Simulation summary

crystal  symmetry  system  theory  remark  result
epitaxial Fe strained to the in-plane lattice of Ir(111)  -  -  RPBE  the same calculation in r2SCAN+rVV10 missed its lab check on wetting; a layer relaxed to another structure in this method  energy change per atom on transferring metal from its unstrained bulk to monolayer 2 0.04 eV; energy change per atom on transferring metal from its unstrained bulk to monolayer 3 0.16 eV
Cl-passivated 2×1 Si(100) surface with each dimer atom capped by a single Cl  -  one impact of a neutral 35 eV Ar atom, incident along the normal, aimed at a point 0.1 Å from the highest atom, which is Cl, on a line that passes 0.10 Å from Cl 1.9 Å above the top and 0.67 Å from Si at the top, slab at 0 K, depths below the host's highest atom, negative above it  r2SCAN molecular dynamics  one trajectory, not a mean  total kinetic energy of the slab atoms after 66 fs 19.73 eV; total kinetic energy of the slab atoms after 105.4 fs 10.19 eV; total kinetic energy of the slab atoms after 147.4 fs 6.86 eV; total kinetic energy of the slab atoms after 189.4 fs 10.10 eV; total kinetic energy of the slab atoms after 228.4 fs 10.10 eV; total kinetic energy of the slab atoms after 270.4 fs 8.13 eV
gas-phase reaction RhHBr2 → RhBr + HBr  -  -  ωB97M(2)//PBE0-D3(BJ)  not checked against measurements; a ground state's spin is unsure; spin-orbit coupling is treated only roughly  reaction enthalpy at 298 K 135.2 kJ mol⁻¹
non-crystalline InGaZnO$_{4}$  -  Zn atom (bonded to 4 O; 2.16 Å from the defect) at an O vacancy holding two H (charge 0; as two H on metals; the missing O was bonded to 1 In, 1 Ga and 1 Zn; nearest metals Ga at 1.8 Å, Zn at 2.2 Å, In at 2.3 Å, Zn at 2.8 Å and Ga at 3.6 Å)  HSE06 on r2SCAN geometries  such values missed their lab check; a learned potential made the glass; includes a lasting rearrangement of the glass; the sign means little, as η is near 1  ⁶⁷Zn C_Q -20.2 MHz
Br-substituted hydroxylated β-Ga$_{2}$O$_{3}$(010) (5.8 OH/nm² replaced, out of 5.8 terminal and 5.8 bridging OH/nm²)  -  removal of one surface atom as GaBr3(g), 1.37 nm² cell  HSE06//r2SCAN+rVV10  not checked against measurements; an upper bound  lowest removal energy found among the sites, with any ligands supplied by the surface 2.29 eV
H-terminated Ge(110) (one H per surface Ge atom)  -  etch step (*Ge)(*GeH)2GeH + HF(g) → (*Ge)(*GeH)2GeF + H2(g) (HF replacing H), 1.36 nm² cell  RPBE//r2SCAN+rVV10  not checked against measurements  adsorption energy ΔE$_{ads}$ of the unreacted species (more negative = more strongly bound) -0.01 eV; energy of reaction for infinitely separated reactants and products -0.33 eV; final-state energy relative to the separated reactants (products still adsorbed) -0.32 eV; energy required to desorb the volatile reaction product -0.01 eV
Mo_5 cluster adsorbed on the α-cristobalite SiO$_{2}$(101) surface at a coverage of 4.9 single silanols/nm²  -  lowest form found, unreacted with the surface  GGA-PBEsol  the same calculation in r2SCAN+rVV10 missed its lab check; may include a change of the surface itself; rests on an intact structure that is metastable against reacting with the surface  island binding energy per atom with respect to well-separated adatoms (> 0 if bound) 3.68 eV; binding energy of one atom to the rest of the adsorbed cluster, relative to an isolated adatom (positive if bound) 4.85 eV; formation energy per metal atom (reference: bulk metal) 3.14 eV; cluster binding energy per atom with respect to atoms in vacuum (> 0 if bound) 3.98 eV; ΔE of fission into supported clusters of size 3 and 2 4.88 eV
CH$_{3}$OH(ads) on Mo(321)  -  -  rev-vdW-DF2  -  vibrational zero-point energy change accompanying adsorption 0.04 eV; q$_{ads}$ (Bader) -0.05 e; adsorption-induced work function change at a coverage of one adsorbate per 1.11 nm² -0.77 eV; highest harmonic vibrational frequency of the adsorbate 3150 1/cm
Mg-doped tetragonal (P42/nmc) Hf$_{0.5}$Zr$_{0.5}$O$_{2}$ with Mg on 6.25% of cation sites and compensating vacancies on 3.12% of O sites  -  clamped to the polar phase's (001) plane at +2% biaxial strain, in its own lowest orientation, one quasi-random Hf15Zr15Mg2O62 cell  LDA  the same calculation in r2SCAN+rVV10 missed its lab check; the tetragonal cell is distorted, and is tetragonal only on average  mean static dielectric constant at fixed strain 34.3; static permittivity normal to the film at fixed strain, with its fourfold axis in the film's plane 35.3; lowest principal static dielectric constant at constant strain 21.2; second-largest principal static permittivity at constant strain 35.3; ε$_{max}$^S (static, largest principal value) 46.5
cubic Cu  Fm-3m  substitutional-interstitial Ta-N pair (Ta on the Cu site), 108-site supercell  RPBE on rescaled r2SCAN geometries  not checked against measurements; only an order of magnitude, with no vibrational entropy  log10 of the equilibrium association constant K = [XY]/([X][Y]) in dilute solution at 100 °C (pair and free-solute concentrations per host atom) 19.6; log10 of the equilibrium association constant K = [XY]/([X][Y]) in dilute solution at 400 °C (pair and free-solute concentrations per host atom) 11.2
reaction of [VOF$_{3}$(HF)(H$_{2}$O)] with HF in water to give [VF$_{5}$(H$_{2}$O)] and H$_{2}$O  -  -  ωB97M-V/C-PCM//B3LYP-D4 with no outer waters  not checked against measurements, and ωB97M-V/SMD's mean absolute error on binding constants is 8.1 log units  base-10 logarithm of the equilibrium constant at 25 °C -14.8
F⁻-induced Si–Si bond scission in the silicon model cluster Si(SiH$_{3}$)(OH)F–SiH$_{3}$ in water  -  3 further explicit waters, etchant at 1 mol/L, associative path  DLPNO-CCSD(T)/CBS//B3LYP-D4 plus ωB97M-V/SMD solvation  this method missed its lab check  Gibbs free energy barrier at 25 °C (largest rise from the reactants or any preceding minimum) 52.2 kJ mol⁻¹; log10 k (Eyring, per bond, k in s⁻¹, 25 °C, 1 M etchant) 3.6
isolated system of one neutral boron atom and one neutral bismuth atom  -  lowest electronic state found, relative to the separate atoms  scalar-relativistic PBE0  not checked against measurements; lacks spin-orbit coupling, which matters here  energy relative to the separated atoms at R = 1.4 Å 8.605 eV; energy relative to the separated atoms at R = 1.5 Å 4.506 eV; energy relative to the separated atoms at R = 1.6 Å 1.837 eV; energy relative to the separated atoms at R = 1.8 Å -0.861 eV; energy relative to the separated atoms at R = 2 Å -2.055 eV
clean TiN(100)  -  reaction MoOF4 → MoOF3* + F*, 1.16 nm² cell, gas at 10 Pa  transition-state theory on optB88-vdW//r2SCAN+rVV10  r2SCAN+rVV10 missed its lab check on sticking probabilities  Arrhenius activation energy of the surface reaction starting from the adsorbed state at 250 °C 0.93 eV; lg(k/s⁻¹) for the reaction starting from the adsorbed state, 250 °C 3.6; log10(k$_{rev}$/s⁻¹) at 250 °C 0.2; log10 of the forward rate per site in s⁻¹ at 250 °C, ignoring the reverse reaction 3.5
an intermediate of the gas-phase ligand exchange AlF3 + AlH3 → AlHF2 + AlH2F  -  singlet, with both the old and the new bonds  ωB97X-D3(BJ)  -  Al–F distance (bond broken in the reaction) 1.79 Å; Mayer bond index of the Al-F bond that the reaction cleaves 0.62; Al–H distance (bond broken in the reaction) 1.77 Å; Mayer bond index of the Al-H bond that the reaction cleaves 0.44; Al-H internuclear distance for the bond formed in going from reactants to products 1.69 Å; Mayer bond order of the Al–H bond formed in the reaction 0.52
α-phase Al$_{2}$O$_{3}$(0001) surface after hydroxylation, with an areal density of bridging OH of 15.3 nm⁻²  -  reaction O-H* + O-Co(C5H5)* → (O)2Co* + CpH (later ligand exchange; following O-H* + CoCp2 → O-Co(C5H5)* + CpH; the grafted Co is bonded to one O and two OH of the surface), 1.37 nm² cell  rev-vdW-DF2//r2SCAN+rVV10  not checked against measurements; the reference surface isn't in its lowest form; the surface rearranged as it relaxed  E$_{des}$ (product) 1.63 eV
breakup of surface-bound CCHCHCCHC into adsorbed CHCCHCHC and a C adatom on the (111) face of rhodium already carrying 4.0 nitrogen atoms per square nanometer  -  1.01 nm² cell  RPBE//rev-vdW-DF2  the layer rearranges into a higher form than its reference, and a lower one may exist  activation energy (E$_{a}$) relative to the adsorbed reactant state 1.28 eV; reverse barrier referenced to the products adsorbed separately 1.25 eV; transition-state destabilization relative to the clean surface, both energies referenced to the gas (positive = less stable) 1.01 eV
the gas-phase reaction AlH2F → AlH2 + F  -  -  r2SCAN+rVV10//PBE0-D3(BJ)  not checked against measurements  reaction enthalpy at 298 K 652.8 kJ mol⁻¹
*CH$_{3}$C(C)CH$_{2}$ → *CH$_{3}$C(C)CH + *H on the Al/Ni-terminated NiAl(110) facet  -  -  RPBE//rev-vdW-DF2  not checked against measurements  reaction energy for separately adsorbed reactants and products 0.34 eV
wurtzite BeO  P6$_{3}$mc  H$_{\mathrm{i}}$ defect, charge +1, atom: O with 1 H at 0.96 Å and 3 Be at 1.68 Å, 1.0 Å from the defect  r²SCAN  -  QTAIM atomic charge of O in the ground state -1.54 e; O Bader charge variation ΔQ with respect to the perfect lattice 0.18 e
an isolated pair of neutral B and I atoms  -  lowest electronic state found, head-on collision, by centre-of-mass energy  scalar-relativistic LDA  not checked against measurements  distance of closest approach at 1000 eV 0.4096 Å; distance of closest approach at 3000 eV 0.2574 Å
Ga-site vacancy in a freestanding two-dimensional GaS monolayer  -  -  rev-vdW-DF2  -  lowest-energy charge state for a mid-gap Fermi level -1 e
*CH$_{3}$CH$_{2}$C(O)CHCHCHCH → *CH$_{3}$CH$_{2}$C(O)CHCHCHC + *H over Ru(0001)  -  -  optB88-vdW//rev-vdW-DF2  the same calculation in rev-vdW-DF2 missed its lab check  activation energy (E$_{a}$) relative to the adsorbed reactant state 0.36 eV
H_i in the interfacial region of Si$_{3}$N$_{4}$ on Si(001)  -  0.3 Å into the Si from interface 2, bonded to 1 N at charge +1, bonded to 1 N at charge -1, Fermi level at the VBM of Si, against H2 molecules  r²SCAN  one site in one model; the H stays a proton, with its electrons on the stack's own atoms; not checked against measurements  E^f (q = 0) 0.49 eV; E^f (q = -1) 1.46 eV